DFT results

compound; case; functional; result
the transition state of the gas-phase protolysis AlH(CH3)2 + CH3C(O)OH → Al(CH3C(O)O)(CH3)2 + H2; singlet path; ωB97X-D3(BJ); "length of the breaking Al–H bond 1.74 Å; Mayer bond order of the breaking Al–H bond 0.50; length of the breaking H–O bond 1.23 Å; Mayer bond order of the breaking H–O bond 0.43; interatomic distance R(Al-O) of the incipient bond 1.87 Å; Mayer bond order (MBO) of the Al–O bond being formed 0.68"
the transition state of the gas-phase ligand exchange GeH3CH3 + Al(CH3)3 → GeH2(CH3)2 + AlH(CH3)2; singlet path; ωB97X-D3(BJ); "interatomic distance R(Al-H) of the incipient bond 1.66 Å; Mayer bond order (MBO) of the Al–H bond being formed 0.49"